Calculations on Mn3FeNi2 [P4/mmm] (-1.5% biaxial strain in the (110) plane) with BLYP (remark: doubtful: the cells may be in different spin or electronic states, so their differences needn't come from the stated change) yield a magnetic moment of 1.98 μB/atom.